Calculations on CaAl2SiO6 (space group Cc) with DFT (r2SCAN) yield a calculated band gap Eg of 5.6 eV.

With DFT-PBEsol, we obtain for O6 Ra1 Sb2 (space group P-31m, no. 162) a calculated smallest valence-to-conduction band gap at the same k-point of 2.972 eV.

Calculations on Ti2Cu3 (space group P4/nmm) (+1.2% biaxial strain in the (001) plane) with DFT (r2SCAN) yield a density of states N(E) averaged over approximately EF ± 0.2 eV of 0.341 states/eV per atom, a spin polarisation of the electronic states near the Fermi level of -3.96 %, a largest atomic spin magnetic moment of 0.338 μB, an E(ε) − E(0) of 2.689 meV atom⁻¹ and an average in-plane stress (tensile positive) of 2.691 GPa.

Calculations on S1 Se1 Te2 Zn4 (space group C2/m, no. 12) with vdW-DF2 yield a calculated band gap Eg of 0.0 eV.

Calculations on Mo1 Nb4 Re1 (space group Cmmm, no. 65) (pressurized to 3 GPa) with r2SCAN-L yield a density of states N(E) averaged over approximately EF ± 0.2 eV of 0.584 states/eV per atom.

With rVV10, we obtain for C3H3IN2O3 (space group P2_1/m, no. 11) (pressurized to 4.5 GPa) a lowest optical phonon frequency at Γ (imaginary shown as negative) of 56.82 cm^-1.

With DFT (r2SCAN), we obtain for Nb2V2Si4As3P (space group I4mm) a density of states N(E) averaged over approximately EF ± 0.4 eV of 0.240 states/eV per atom, a VRH shear modulus G of 105.3 GPa, an E_VRH of 259.6 GPa, a second-order elastic constant C11 of 352.5 GPa, a second-order elastic constant C12 of 49.96 GPa and a second-order elastic constant C13 of 75.88 GPa.

Calculations on Hf2 N4 Nb1 V1 (space group P-1, no. 2) (P-1 site ordering, fraction of unlike pairs = 80%) with DFT (r2SCAN) yield a ΔHf of -1.6 eV atom⁻¹.

Calculations on Hf3 Se9 Te1 W2 (space group P3m1, no. 156) with r2SCAN+rVV10 yield a density ρ of 8.121 g/cm3, an average nearest-neighbour interatomic distance of 2.628 Å, a unit cell dimension a of 3.628 Å, a lattice parameter c of 31.24 Å and a mean distance d_avg of the 6 nearest atoms from the W site of 2.624 Å.

Calculations on Pb4Sn4Se2Te3S3 (space group Pm) with DFT (r2SCAN) yield a ΔHf of -0.4 eV atom⁻¹.

With hybrid DFT (HSE06), we obtain for Ni5 Ti1 (space group Cmmm, no. 65) a calculated band gap Eg of 0.0 eV.

Calculations on Pt1 Zn1 (space group Pmmn, no. 59) (in the PtAg lattice) with DFT-PBEsol yield a Debye temperature from elastic constants of 196.6 K.